Simulation summary

[r2SCAN] Mg14AlSn in Amm2, neutral Ar interstitial, 32-atom cell: density of states within about 0.4 eV of the Fermi level = 0.359 states/eV per atom
[r2SCAN] Ca2Ir3PdGe4 in P-4m2, neutral Ir vacancy (4-fold site), 30-atom cell: density of states within about 0.4 eV of the Fermi level = 0.488 states/eV per atom
[r²SCAN+SOC] tetragonal CuGa2Te4 in P-42m: density of states within about 0.4 eV of the Fermi level = 0.415 states/eV per atom
[r2SCAN] tetragonal LaNRh2Si2 in I4/mmm, fluorine replacing nitrogen (F_N), 1 out of 5: density of states within about 0.4 eV of the Fermi level = 0.332 states/eV per atom
[vdW-DF2] La2Pd3AgP4 in P-4m2, As substituting for P (site 3 of 3), 12.5% As: density of states within about 0.4 eV of the Fermi level = 0.411 states/eV per atom
[PBEsol] tetragonal NiTa in P4/nmm: density of states within about 0.4 eV of the Fermi level = 0.549 states/eV per atom, shear modulus (Hill average) = 87.24 GPa, Young's modulus (Hill average) = 232.4 GPa, elastic constant C11 = 298.2 GPa, elastic constant C12 = 205.3 GPa, elastic constant C13 = 181.3 GPa
[PBEsol] PtZn3 in I4/mmm, Ir substituting for Pt, 1 in 9: density of states within about 0.4 eV of the Fermi level = 0.236 states/eV per atom
[HSEsol] tetragonal AlNb2 in I4/mcm, neutral aluminum vacancy (V_Al), 24 atoms/cell: density of states within about 0.4 eV of the Fermi level = 0.589 states/eV per atom
[vdW-DF3-opt2] α-iron disilicide: density of states within about 0.4 eV of the Fermi level = 0.423 states/eV per atom
[r2SCAN] tetragonal GaNi9Sc2 in P4/mmm: density of states within about 0.4 eV of the Fermi level = 0.613 states/eV per atom, spin polarisation near the Fermi level = -53.94 %, largest spin moment on one atom = 0.419 μB
[OFR2] tetragonal HfN3Ti2 in P4/nmm, sulfur replacing nitrogen (S_N) (next to 6 Ti), 1 out of 24: density of states within about 0.4 eV of the Fermi level = 0.394 states/eV per atom
[HSE12] tetragonal AsNb4Ni in P4/mcc: density of states within about 0.4 eV of the Fermi level = 0.507 states/eV per atom
[WC] cubic perovskite BaMoO3 in Pm-3m, potassium replacing barium (K_Ba), x_K = 25%: density of states within about 0.4 eV of the Fermi level = 0.367 states/eV per atom
[HSE06] rhombohedral ordered ScSe0.2S0.8 in R-3m: density of states within about 0.4 eV of the Fermi level = 0.450 states/eV per atom
[vdW-DF] rhombohedral AuSb in R-3m: density of states within about 0.4 eV of the Fermi level = 0.457 states/eV per atom
[HSEsol] trigonal Al2Mg3Pd4 in P-3m1, cadmium replacing palladium (Cd_Pd) (8-fold site), 1 out of 16: density of states within about 0.4 eV of the Fermi level = 0.279 states/eV per atom
[r2SCAN] mitrofanovite Pt3Te4 in R-3m, zirconium replacing platinum (Zr_Pt) (next to 3 Pt and 3 Te), 1 out of 12: density of states within about 0.4 eV of the Fermi level = 0.360 states/eV per atom
[AM05] L12 NbRu3 in Pm-3m: density of states within about 0.4 eV of the Fermi level = 1.124 states/eV per atom
[r²SCAN+D3(BJ)] TaW3Se6Te2 in P3m1, As substituting for Se (site 6 of 6), 1 in 18: density of states within about 0.4 eV of the Fermi level = 0.322 states/eV per atom
[AM05] trigonal Cu4NaSe4 in P-3m1: density of states within about 0.4 eV of the Fermi level = 0.283 states/eV per atom
[PBEsol] hexagonal MnN2W in P6_3/mmc: density of states within about 0.4 eV of the Fermi level = 0.432 states/eV per atom, spin polarisation near the Fermi level = -6.17 %, largest spin moment on one atom = 2.225 μB
[LDA] monoclinic GeLa4PTe2 in P2/m, sulfur replacing phosphorus (S_P), 1 out of 4: density of states within about 0.4 eV of the Fermi level = 0.344 states/eV per atom
[vdW-DF-C09] Nb2PdAl3 in P63/mmc: density of states within about 0.4 eV of the Fermi level = 0.452 states/eV per atom
[r²SCAN+SOC] trigonal Ni2P2Sc in P-3m1, niobium replacing scandium (Nb_Sc), 1 out of 6: density of states within about 0.4 eV of the Fermi level = 0.663 states/eV per atom